Computed values

bare Ir(111), band of the antisymmetric deformation of CH3 bonded to N (mixed with the umbrella of CH3 bonded to N; the lower in wavenumber of 2 such; one mode per cell) at the reacting site after the step Hf(NMe2)4 → Hf(NMe2)3* + NMe2*, 1.0 nm² cell
functional: rev-vdW-DF2
remark: not checked against measurements; the product may have lower forms
infrared intensity (per cell, field normal to the surface): 0.0 km/mol